| crystal | system | method | shortest N(adsorbate)-Ir(surface) bond length [Å] |
|---|---|---|---|
| NO adsorbed on Ir(111), with a quarter layer of O in fcc hollows (2×2) | coverage 0.98 per nm², intact | RPBE | 1.77 |